Computed values

* fluorite-type PtSn<sub>2</sub>, Bi on the Sn site, 1 in 16: PBE density of states within about 0.4 eV of the Fermi level 0.406 states/eV per atom
* monoclinic S5 Se2 Sn4 Te1 [No. 8], Bi on the S site (site 4 of 4), 1 in 10: PBEsol density of states within about 0.4 eV of the Fermi level 0.230 states/eV per atom
* monoclinic Mo4 Se3 Te5 [No. 6]: r2SCAN+D3(BJ) density of states within about 0.4 eV of the Fermi level 0.284 states/eV per atom
* hexagonal Mo1 Se4 Ta1 [No. 187], W on the Mo site, under -0.75% of biaxial strain in the (0001) plane, 1 in 4: rev-vdW-DF2 density of states within about 0.4 eV of the Fermi level 0.371 states/eV per atom
* trigonal S2 Se6 W1 Zr3 [No. 156]: rVV10 density of states within about 0.4 eV of the Fermi level 0.246 states/eV per atom
* cubic Al [No. 225], neutral vacancy, 27-atom cell: PBEsol (remark: doubtful: the k-mesh, or the interpolation on it, may be too coarse) density of states within about 0.4 eV of the Fermi level 0.365 states/eV per atom
* rhombohedral Pt [No. 166], neutral C interstitial defect, under +2.4% of biaxial strain in the (111) plane, 27-atom cell: PBE density of states within about 0.4 eV of the Fermi level 1.299 states/eV per atom
* Janus PtSSe [P3m1]: vdW-DF2 (remark: doubtful) density of states within about 0.4 eV of the Fermi level 0.189 states/eV per atom
* Ti3NbAl2C2 [P3m1]: r2SCAN+SOC density of states within about 0.4 eV of the Fermi level 0.350 states/eV per atom
* Heusler Co<sub>2</sub>MnSi [No. 225]: PBEsol density of states within about 0.4 eV of the Fermi level 0.382 states/eV per atom, largest spin moment on one atom 2.832 μB [experimental value: ordered moment = 3.6 μB (L21, for Mn)]
* trigonal Mo1 N3 W2 [No. 156]: PBE density of states within about 0.4 eV of the Fermi level 0.689 states/eV per atom
* Fe6PtPd [P4/mmm], Ru substituting for Fe (next to 8 Fe and 4 Pt), 16.7% Ru: PBEsol density of states within about 0.4 eV of the Fermi level 1.246 states/eV per atom, spin polarisation near the Fermi level -9.06 %, net spin moment of the cell 11.97 μB, largest spin moment on one atom 2.623 μB
* SrCa4 [I4/m]: TPSS (remark: doubtful: the average over energy may be far from the value at the Fermi level itself, and can even change the other way) density of states within about 0.4 eV of the Fermi level 1.150 states/eV per atom
* trigonal C2 I1 Nb3 [No. 164], neutral vacant C site, 24-atom cell: LDA density of states within about 0.4 eV of the Fermi level 0.437 states/eV per atom
* C49-TiSi<sub>2</sub>, Ga on the Si site (8-fold site), under +1.5% of biaxial strain in the (010) plane, 12.5% Ga: r²SCAN density of states within about 0.4 eV of the Fermi level 0.276 states/eV per atom
* Nb2WMoSe8 [Pmm2]: revTPSS density of states within about 0.4 eV of the Fermi level 0.410 states/eV per atom